When the calcium lead zinc oxide Ca₈PbZn₇O₁₆ (No. 8) is calculated with r2SCANh, the total magnetic moment per atom is 0.00 μB per atom.

We ran r²SCAN on hafnium(IV) silicate (No. 141) and found that its self-trapping energy of the electron polaron is 0.55 eV and its electron polaron level below the CBM is 1.33 eV.

When Cuᵢ in intermetallic Ca₃Ga₂Sn₂ (No. 71) is calculated with r²SCAN, the interstitial copper binding energy is -0.54 eV, the volume occupied by a single inserted Cu atom is 7.7 Å³ and the net cell magnetic moment change ΔM for one added Cu atom is 0.00 μ_B.

We ran r²SCAN on the strontium aluminum germanide Sr₃AlGe₂ (No. 12) and found that its total magnetic moment per atom is 0.00 μB per atom.

When a (0001)-oriented surface of InSbSi₂Te₆ (No. 146) is calculated with r2SCAN+rVV10, the specific surface energy is 0.15 J/m².

When Ni4Nb2O9 (Pbcn) is calculated with r2SCAN+U, the K0 is 180 GPa.

We ran GGA-PBEsol on neutral V(O) in lanthanum gold oxide LaAuO₃ (No. 57) (at the O-rich extreme) and found that its energy of formation is 2.18 eV.

We ran r2SCAN+rVV10 on GeSiSn₂ (No. 122) and found that its ΔEf is 0.09 eV atom⁻¹.

We ran r2SCAN+rVV10 on the lead bismuth selenide PbBi₂Se₄ (No. 166) and found that its exfoliation energy (E_exf) is 18.6 meV/Å² and its exfoliation energy without dispersion correction is 3.96 meV/Å².

When the (010) surface of BiMoO4 (Pna21) is calculated with r²SCAN, the specific surface energy is 0.54 J/m².

When spinel MgO₄Rh₂ is calculated with a search for surface states (r2SCAN), the calculated extension of empty surface states into the gap from the conduction band edge is 0.74 eV, the calculated extension of filled surface states into the gap from the valence band edge is 0.08 eV and the calculated portion of the bandgap spanned by surface states is 0.81 eV.

We ran r2SCAN+rVV10 on a (201)-oriented surface of SSb₂Se₂ (No. 62) and found that its specific surface energy is 0.30 J/m².

When the strontium manganese oxide Sr₁₆Mn₈O₂₉ (No. 1) is calculated with r2SCAN+U, the atomic volume is 13.8 Å³ per atom.

When strontium aluminosilicate (No. 165) is calculated with r2SCAN, harmonic, the lowest zone-centre optical mode frequency calculated with r2SCAN (negative if imaginary) is 69 cm⁻¹, the frequency of the top phonon branch at Γ at the r2SCAN level, ignoring LO-TO splitting is 1270 cm⁻¹, the ω_min at cell-doubling q-points (r2SCAN, negative if imaginary) is 36 cm⁻¹, the frequency of the leading phonon instability in r²SCAN (negative, 0 if no mode is unstable) is 0 cm⁻¹, the maximum phonon energy ħω_max (r²SCAN) is 1270 cm⁻¹ and the mean phonon wavenumber at the r²SCAN level is 493 cm⁻¹.

When a (001)-oriented surface of Ca₂₀Ge₉O₄₄Si₃ (No. 1) is calculated with r²SCAN, the specific surface energy is 0.86 J/m².

We ran r2SCAN, for its lowest face on intermetallic FePd₅ (No. 65) and found that its surface energy is 1.58 J/m² and its Φ is 4.97 eV.